Calculated properties

Ti2NbMoN4 (P-6m2, no. 187) was studied in OFR2, where its density of states within about 0.2 eV of the Fermi level equals 0.629 states/eV per atom. MgAlIn2 (I-4m2, no. 119) was studied in DFT-LDA, where its density of states within about 0.2 eV of the Fermi level equals 0.393 states/eV per atom and its mean Fermi velocity equals 12.63 10⁵ m/s. MoGeO2 (R-3m) (-3% uniaxial strain along [11-20], other dimensions held) was studied in DFT (PBEsol) (remark: doubtful), where its density of states within about 0.2 eV of the Fermi level equals 0.324 states/eV per atom and its energy relative to the unstrained cell equals 9.674 meV/atom. Within DFT (PBEsol), Au3AgZn4 (R-3m) (+2.25% shear strain between [0001] and [11-20]) is found to have a density of states within about 0.2 eV of the Fermi level of 0.237 states/eV per atom, an energy relative to the unstrained cell of 0.435 meV/atom and a shear stress of 0.455 GPa. HfZrRu2Sb2 (P-4m2, no. 115) (-1.2% uniaxial strain along [110]) was studied in optB88-vdW, where its density of states within about 0.2 eV of the Fermi level equals 1.358 states/eV per atom, its energy relative to the unstrained cell equals 1.328 meV/atom and its uniaxial stress, positive in tension equals -1.728 GPa. Sn2PbSi (R3m, no. 160) (on the lattice of Sn2GeSi) was studied in DFT-LDA, where its density of states within about 0.2 eV of the Fermi level equals 0.136 states/eV per atom. Within PBEsol+SOC, KSmSe2 (R-3m, no. 166) (at 1.5 GPa) is found to have a density of states within about 0.2 eV of the Fermi level of 2.061 states/eV per atom, a largest spin moment on one atom of 5.145 μB and a largest orbital moment on one atom, in size of 1.976 μB. V4CP2N (P-3m1, no. 164) was studied in HSE06 hybrid DFT, where its density of states within about 0.2 eV of the Fermi level equals 0.423 states/eV per atom.